dried amorphous SiO2, with strained, exposed Si and 1.4 free OH per nm², C atom (bonded to 3 H and C; C-C 1.47 Å) of intact adsorbed acetone, coverage 0.69 per nm²; r2SCAN on r2SCAN+rVV10 geometries (remark: one small patch, and a learned potential made the glass; the surface is metastable, as it has a lower form; at best metastable, as a reacted form is lower); Q_Bader of C (ground state): -0.02 e; net Bader charge of the core-ionized carbon atom, core-hole charge included: -1.15 e; Bader electron gain ΔN of the adsorbate in response to core ionization (overestimates the transferred charge): 0.10
bare TiN(100), C atom (bonded to H and 2 C; one of 5 alike) of intact adsorbed PhSH, coverage 0.86 per nm²; r2SCAN on r2SCAN+rVV10 geometries; Q_Bader of C (ground state): -0.16 e; net Bader charge of the core-ionized carbon atom, core-hole charge included: -1.31 e; Bader electron gain ΔN of the adsorbate in response to core ionization (overestimates the transferred charge): 1.03; spread of initial-state C 1s binding-energy shifts over like sites (maximum minus minimum): 0.23 eV
clean (0001) surface of ruthenium, C atom (bonded to 2 H and 2 C; one of 2 alike) of intact adsorbed butanal, surface coverage 0.99 nm⁻²; r2SCAN on r2SCAN+rVV10 geometries; Q_Bader of C (ground state): 0.06 e; net Bader charge of the core-ionized carbon atom, core-hole charge included: -1.08 e; Bader electron gain ΔN of the adsorbate in response to core ionization (overestimates the transferred charge): 0.57; spread of initial-state C 1s binding-energy shifts over like sites (maximum minus minimum): 0.06 eV
amorphous Al2O3 with a surface OH density of 7.2 nm⁻², C atom (in CH3Cl2Si; bonded to 3 H and Si) of reacted SiMeCl3 (split into CH3Cl2Si (on O) and Cl (with no bond to the surface)), surface coverage 0.90 nm⁻²; r2SCAN on r2SCAN+rVV10 geometries (remark: one small patch, and a learned potential made the glass; the surface is metastable, as it has a lower form; other products may be lower); Q_Bader of C (ground state): -0.82 e; net Bader charge of the core-ionized carbon atom, core-hole charge included: -1.42 e; Bader electron gain ΔN of the adsorbate in response to core ionization (overestimates the transferred charge): 0.09
hydroxylated monoclinic ZrO2(-111), with 4.5 bridging OH per nm², C atom (bonded to 2 C and O) of intact adsorbed hexafluoroacetylacetone (enol), coverage 0.75 per nm²; r2SCAN on r2SCAN+rVV10 geometries (remark: at best metastable, as a reacted form is lower; a bond of the surface opens); Q_Bader of C (ground state): 0.43 e; net Bader charge of the core-ionized carbon atom, core-hole charge included: -0.52 e; Bader electron gain ΔN of the adsorbate in response to core ionization (overestimates the transferred charge): 0.20
clean (111) surface of iridium, C atom (bonded to 2 H, C and S) of intact adsorbed BuSH, surface coverage 0.98 nm⁻²; r2SCAN on r2SCAN+rVV10 geometries; Q_Bader of C (ground state): -0.12 e; net Bader charge of the core-ionized carbon atom, core-hole charge included: -1.07 e; Bader electron gain ΔN of the adsorbate in response to core ionization (overestimates the transferred charge): 0.57
Mo(110), with half a layer of O in threefold hollows (2×1), C atom (bonded to 2 O and C) of intact adsorbed EtCOOH, coverage 0.89 per nm²; r2SCAN on r2SCAN+rVV10 geometries; Q_Bader of C (ground state): 1.51 e; net Bader charge of the core-ionized carbon atom, core-hole charge included: 0.32 e; Bader electron gain ΔN of the adsorbate in response to core ionization (overestimates the transferred charge): 1.03
clean (110)-oriented NiAl surface, C atom (in CO; bonded to O, and to Ni of the surface) of reacted Ni(CO)4 (split into C3NiO3 (on Al and Ni) and CO (on Ni)), surface coverage 1.08 nm⁻²; r2SCAN on r2SCAN+rVV10 geometries (remark: other products may be lower); Q_Bader of C (ground state): 0.90 e; net Bader charge of the core-ionized carbon atom, core-hole charge included: 0.20 e; Bader electron gain ΔN of the adsorbate in response to core ionization (overestimates the transferred charge): 1.11
bare Rh(111), C atom (in C2H5; bonded to 3 H and C) of reacted ZnEt2 (split into C2H5Zn (on Rh) and C2H5 (on Rh)), coverage 1.01 per nm²; r2SCAN on r2SCAN+rVV10 geometries (remark: other products may be lower); Q_Bader of C (ground state): -0.03 e; net Bader charge of the core-ionized carbon atom, core-hole charge included: -1.11 e; Bader electron gain ΔN of the adsorbate in response to core ionization (overestimates the transferred charge): 0.55
pristine (0001) facet of β-phase Si3N4, C atom (bonded to H and 2 C, and to Si of the surface; C-C 1.55 to 1.57 Å, C-surface Si 1.84 Å) of intact adsorbed aniline, surface coverage 0.67 nm⁻²; r2SCAN on r2SCAN+rVV10 geometries (remark: the surface is metastable, as it has a lower form); Q_Bader of C (ground state): -0.65 e; net Bader charge of the core-ionized carbon atom, core-hole charge included: -1.29 e; Bader electron gain ΔN of the adsorbate in response to core ionization (overestimates the transferred charge): 0.44
bare Ge(100) p(2×2) surface with tilted dimers, C atom (bonded to H and 2 C) of intact adsorbed acetylacetone (enol), surface coverage 0.78 nm⁻²; r2SCAN on r2SCAN+rVV10 geometries; Q_Bader of C (ground state): 0.10 e; net Bader charge of the core-ionized carbon atom, core-hole charge included: -1.22 e; Bader electron gain ΔN of the adsorbate in response to core ionization (overestimates the transferred charge): 0.34
gaseous trimethylbismuth (BiMe3), C atom (bonded to 3 H and Bi; one of 3 alike), isolated, in vacuum; r2SCAN on r2SCAN+rVV10 geometries; Q_Bader of C (ground state): -0.23 e; net Bader charge of the core-ionized carbon atom, core-hole charge included: -1.17 e
bare Si(100) p(2×2) surface with tilted dimers, C atom (in CO; bonded to O, and to Si of the surface) of reacted Mo(CO)6 (split into C5MoO5 (on Si) and CO (on Si)), surface coverage 0.85 nm⁻²; r2SCAN on r2SCAN+rVV10 geometries (remark: other products may be lower; less sure, as electrons probably drifted into a level that the hole pulls down); net Bader charge of the core-ionized carbon atom, core-hole charge included: 0.03 e; Bader electron gain ΔN of the adsorbate in response to core ionization (overestimates the transferred charge): 0.86
bare Cu(111), C atom (bonded to 2 H and 2 C) of intact adsorbed Si(nPr)(OMe)3, coverage 0.67 per nm²; r2SCAN on r2SCAN+rVV10 geometries; Q_Bader of C (ground state): 0.04 e; net Bader charge of the core-ionized carbon atom, core-hole charge included: -1.07 e; Bader electron gain ΔN of the adsorbate in response to core ionization (overestimates the transferred charge): 0.28
bare monoclinic HfO2(-111), C atom (bonded to 2 H, C and Ga; C-C 1.53 Å, C-Ga 1.98 Å) of intact adsorbed GaEt3, coverage 0.76 per nm²; r2SCAN on r2SCAN+rVV10 geometries; Q_Bader of C (ground state): -0.32 e; net Bader charge of the core-ionized carbon atom, core-hole charge included: -1.14 e; Bader electron gain ΔN of the adsorbate in response to core ionization (overestimates the transferred charge): 0.12